{"compound": "Hf5ZrRu6", "space_group": "Cmmm", "system": "neutral Hf vacancy (site 1 of 3), 36-atom cell, from the pure elements", "method": "GGA-PBEsol", "defect formation energy [eV]": 4.23}
{"compound": "Ti2Pt9Ge", "space_group": "P4/mmm", "system": "neutral Ti-on-Pt antisite (site 2 of 4), 24-atom cell", "method": "GGA-PBEsol", "density of states within about 0.4 eV of the Fermi level [states/eV per atom]": 0.639}